First-principles data

formula  case  functional  remark  result
otherwise H-covered Si(001)-2×1  band of the Ge-Si stretch of SiH2 bonded to Cl and Ge (one mode per cell) at the reacting site after the step SiH2Cl2(g) → SiH2Cl* + Cl* (at neighbouring atoms of two dimers in one row (bare Ge and bare Ge)), 2.4 nm² cell  PBEsol  not checked against measurements; the product may have lower forms; rough, from few k-points  integrated IR absorption intensity per cell, summed over both in-plane polarisations 0.8 km/mol
OH-terminated α-cristobalite SiO2(101) with 4.9 single Si-OH groups per nm²  band of the bend of OH bonded to Si (mixed with the rock of CH3 bonded to C; the highest in wavenumber of 3 such; one mode per cell) at the reacting site after the step O-H* + Mo(NtBu)2(NMe2)2 → O-Mo(NtBu)2(NMe2)* + HNMe2, 1.6 nm² supercell  rev-vdW-DF2  not checked against measurements; the product may have lower forms  out-of-plane IR intensity per cell 300 km/mol